Simulation summary

| crystal | symmetry | system | theory | typical Ga–Ga nearest-neighbor distance [Å] | typical nearest-neighbor distance from Ga to Ir [Å] | typical Ir–Ir nearest-neighbor distance [Å] |
|---|---|---|---|---|---|---|
| Ir | Fm-3m | randomly placed Ga atoms on Ir sites, 12.0 per 100 lattice sites | DFT (PBEsol) | 2.83 | 2.67 | 2.68 |